We ran DFT (r2SCAN) on PaFe2B6 (space group Immm) and found that its 6d-projected local density of states at the Fermi level per eV per protactinium atom is 0.39, its 5f-projected local density of states at the Fermi level per eV per protactinium atom is 0.85, its 3d-projected local density of states at the Fermi level per eV per iron atom is 0.56 and its 2p-projected local density of states at the Fermi level per eV per boron atom is 0.077.
We ran r2SCAN+rVV10 on AsBaRh (space group #198) and found that its 5d-projected local density of states at the Fermi level per eV per barium atom is 0.17, its 4d-projected local density of states at the Fermi level per eV per rhodium atom is 0.31, its 4s-projected local density of states at the Fermi level per eV per arsenic atom is 0.011 and its 4p-projected local density of states at the Fermi level per eV per arsenic atom is 0.23.